Computed values

With DFT (r2SCAN), we obtain for Pb in place of Ge or Si at the interface of Si0.5Ge0.5 on Si(110) (1.19×10¹⁴ per cm²) (remark: the alloy is an ordered stand-in) an energy relative to the main interface site (in place of Ge, in the interior of Si0.5Ge0.5) of 0.05 eV and an energy relative to the main interface site (in place of Si, in the interior of Si0.5Ge0.5) of 0.02 eV. With r²SCAN+rVV10, we obtain for HgCdO₂(100)/bismuth selenide (0001) a work of separation of 0.44 J/m², a shortest distance across of 2.91 Å and an interface dipole of 0.21 eV.